According to r2SCAN, Ba2Pd5B4 (C2/m) has a nearest neighbours (B–B) of 1.65 Å, a nearest neighbours (Pd–B) of 2.18 Å and a nearest neighbours (Ba–B) of 3.19 Å. At the r2SCAN level, TiTa6Nb5 (Immm) shows a nearest neighbours (Ta–Nb) of 2.82 Å, a nearest neighbours (Nb–Nb) of 2.83 Å and a nearest neighbours (Ti–Ta) of 2.86 Å.